With PET-OMat-S (machine-learned potential), we obtain for MgRuCo2C [P4/mmm] a cell volume per atom of 12 Å^3/atom.
Calculations on a (001) slab of Ga₃La [C2/m, No. 12] (20.8 Å slab) with HSEsol yield a calculated energy band gap of 0.0 eV.
Calculations on a (100) slab of Ca₂CrN₃ [P-1, No. 2] (14.1 Å slab) with optB86b-vdW yield a conduction band minimum below the vacuum level of 2.1 eV.
With r2SCAN meta-GGA, we obtain for Li₂Na₂O₂S₂Zr [C2/m, No. 12] (remark: doubtful: the cell and its end members may not have kept one structure) an enthalpy of mixing ΔH_mix from the C2/m end members Na₂Li₂ZrO₄ and Na₂Li₂ZrS₄ of 54.42 meV/atom.
With DFT (PBEsol), we obtain for the (10-10) surface of BaPdO3 [P63mc] (9.8 Å film) an ionization potential (IP) of 3.8 eV.
Calculations on a neutral Se vacancy in Tl2SeBr6 [I4/m] (36-atom cell) with TPSSh yield a calculated largest eigenvalue gap in the neighborhood of the Fermi level of 1.793 eV and a calculated highest occupied to lowest unoccupied eigenvalue gap of 1.793 eV.
Calculations on a (100) slab of CuFrO [Cmcm, No. 63] (6.1 Å slab) with r2SCAN meta-GGA yield an ionization potential (IP) of 1.8 eV.
With r2SCAN meta-GGA, we obtain for a neutral vacant Ti site in AlPt₂Ti [P4/mmm, No. 123] (-1% biaxial (001) strain, 48-atom supercell, elemental reference states) a formation energy E_f of 1.7 eV.